First-principles data

Formula, Space group, System, Functional, Remark, Result, experiment
monoclinic K₅Li₅Tl₂Ba₅Zn₆GeF₃₆, Cm, -, HSE06, -, computed Eg 4.88 eV, -
Rb2Zn3O4, C2/c, -, "the study of doping limits (r2SCAN, against HSE06's band edges)", -, p-type pinning level E_pin − E_VBM 0.31 eV; CBM energy minus n-type Fermi-level pinning energy -0.25 eV, -
tetragonal ScW₂Mo, P4/nmm, -, r²SCAN, -, shear modulus 86 GPa; tensile modulus 216 GPa, -
Sc2Al2S2F7, I4/mmm, (001) surface, r²SCAN, -, E_surf 0.73 J m-2, -
cubic SrF₂, -, (331) slab, r²SCAN, -, E_surf 0.58 J m-2, "SrF2 (fluorite, Fm-3m): surface energy 0.42 J/m² (controlled cleavage)"
MgTe, Fm-3m, (311) surface, r²SCAN, perhaps lowered by a distortion, E_surf 0.39 J m-2, -
K2Ba2Ni3TeO12, P-3m1, -, r2SCAN+U, -, density 5.06 g cm⁻³; signed distance to the hull of all other phases (positive above) 64 meV per atom, -
cubic Sc₄NiAu₃Pb₄, P4̄3m, -, r²SCAN, -, density 10.07 g cm⁻³; signed distance to the hull of all other phases (positive above) -20 meV per atom; cohesive energy per atom 4.15 eV atom⁻¹; N(EF) 0.28 per eV per atom, -